At the r²SCAN molecular dynamics level, the recoil ejection of SiH from the surface of Si(110), with one H on each top Si atom (kick 50° from the outward normal at a random open azimuth to the group SiH as a whole, which has 3 Si-Si bonds to the surface and whose Si lies 1.22 Å below the highest atom, 1.25 nm² cell at 0 K, one trajectory after a recoil of 12.64 eV) shows a magnetic moment within the SiH's atomic spheres (at 91.21 fs) of 0.22 μB, a magnetic moment within the SiH's atomic spheres (at 120.83 fs) of 0.28 μB and a magnetic moment within the SiH's atomic spheres (at 155.54 fs) of 0.28 μB.
At the B3LYP-D4/C-PCM level, the third intermediate in the aqueous cleavage of the Ge-O bond of GeF3-OGe(OH)3 (a cluster model of GeO2) by HF (3 further explicit waters, etchant at 1 mol/L, associative path; at this point: adduct) shows a Ge-O distance (bond to the leaving group) of 1.962 Å.
At the r²SCAN+rVV10 level, a free-standing (111) film of 5 cation layers cut from polar orthorhombic (Pca21) Hf0.5Zr0.5O2 (polar axis c, Hf and Zr in alternate planes, with 1 NH3 taken up on each face per 45 Å² cell) (remark: not checked against measurements; sensitive to the arrangement of H; the k-mesh can miss a band edge) shows an electron affinity (from the bulk band edge, polarization's positive face) of 0.75 eV and an electron affinity (from the bulk band edge, polarization's negative face) of 2.29 eV.
At the HSE06 level, Ag4Lu [I4/m, no. 87] (r2SCAN lattice parameters and atomic positions) shows a mean Fermi velocity of 9.10 ×10⁵ m/s.